When the gas-phase reaction Ta(NMe2)5 + H2S → Ta(NMe2)4(SH) + HNMe2 is calculated with ωB97M-V//PBE0-D3(BJ) (remark: not checked against measurements; the barrier from the reactants' complex may be much higher), the single-step enthalpy of the transition state relative to separated reactants at 298 K is 13.0 kJ/mol, the ΔG‡ (298 K, 1 bar), one step, relative to separated reactants is 64 kJ/mol, the ΔG‡ (500 K, 1 bar), one step, relative to separated reactants is 98 kJ/mol and the ΔG‡ (700 K, 1 bar), one step, relative to separated reactants is 132 kJ/mol.

When the bond scission of adsorbed MoF2 that gives MoF* and F* on molybdenum (111) is calculated with rev-vdW-DF2, the length of the breaking Mo-F bond in the transition state is 3.20 angstrom, the magnitude of the imaginary frequency at the transition state in the rigid-slab approximation is 27 1/cm, the net adsorbate charge at the transition state from Bader analysis is -1.07 e and the E_ZPE(TS) − E_ZPE(IS) is -0.01 eV.

We ran r²SCAN ΔSCF on r²SCAN+rVV10 geometries on a surface Ru atom (bonded to 9 Ru, and to Si of the adsorbate; level with the adsorbate-free surface's top heavy atom; one of 2 alike) beside intact adsorbed SiCl2 on clean (0001) surface of ruthenium (coverage 0.99 per nm²) (remark: its lab check passed, but had no case like this; at best metastable, as a reacted form is lower) and found that its Ru 3d5/2 core-level binding energy (CLBE, Fermi-level reference, aligned to one measured peak) is 279.59 eV, its binding energy offset of the ruthenium 3d5/2 photoemission peak from the substrate's own peak is -0.41 eV, its Ru 3d5/2 initial-state shift vs. the substrate line is -0.42 eV and its final-state (screening) contribution to the Ru 3d5/2 binding energy shift from the substrate line is 0.01 eV.

When the band of the scissor of NH2 bonded to Si (7 modes per cell) at the reacting site before the step N-H* + HfCl4 → N-HfCl3* + HCl on α-cristobalite SiO2(101) at a coverage of 4.9 NH2 nm⁻² (1.6 nm² cell) is calculated with r²SCAN+rVV10 (remark: not checked against measurements; one of several forms of this termination), the IR intensity per cell from the dynamic dipole normal to the surface is 170 km/mol.

We ran LAK on Ru2Si (Pnma) (remark: not checked against measurements) and found that its specific Sharvin conductance, (001) plane is 0.541 ×10¹⁵ S/m², its specific Sharvin conductance, (100) plane is 0.491 ×10¹⁵ S/m², its specific Sharvin conductance, (010) plane is 0.761 ×10¹⁵ S/m², its specific Sharvin conductance, (110) plane is 0.656 ×10¹⁵ S/m², its specific Sharvin conductance, (101) plane is 0.539 ×10¹⁵ S/m² and its specific Sharvin conductance, (011) plane is 0.705 ×10¹⁵ S/m².

When the product complex of the gas-phase ligand exchange Ru(C2H5)Cp(CO)2 + AlH3 → RuHCp(CO)2 + AlH2(C2H5) (singlet) is calculated with PBE0-D3(BJ)//ωB97X-D3(BJ) (remark: not checked against measurements), the enthalpy at 298 K with respect to the infinitely separated reactants is -122.8 kJ/mol.

When an O atom (bonded to 2 In, 1 Ga and 1 Zn; 3.89 Å from the defect) at interstitial H (charge +1; as a hydroxyl; nearest metals Ga at 2.4 Å, In at 2.5 Å, Zn at 2.6 Å, In at 2.6 Å and Zn at 3.0 Å) in a-In–Ga–Zn–O with cation ratio In:Ga:Zn = 2:1:1 is calculated with HSE06 on r²SCAN geometries (remark: such values missed their lab check; a learned potential made the glass), the ¹⁷O quadrupolar coupling constant C_Q is 2.21 MHz.

We ran r²SCAN+rVV10 on a shorted capacitor of tetragonal (P4mm) PbTiO3 (001) between Pd(001) electrodes (17 cation planes thick, ending in PbO, fcc Pd strained to fit the film, abrupt single-domain model, planes counted from the interface that the polarization points away from) (remark: not checked against measurements) and found that its out-of-plane polar displacement of cations relative to anions in cation layer 1 is 0.43 angstrom, its out-of-plane polar displacement of cations relative to anions in cation layer 2 is 0.27 angstrom, its out-of-plane polar displacement of cations relative to anions in cation layer 3 is 0.40 angstrom, its out-of-plane polar displacement of cations relative to anions in cation layer 4 is 0.30 angstrom, its out-of-plane polar displacement of cations relative to anions in cation layer 5 is 0.40 angstrom and its out-of-plane polar displacement of cations relative to anions in cation layer 6 is 0.30 angstrom.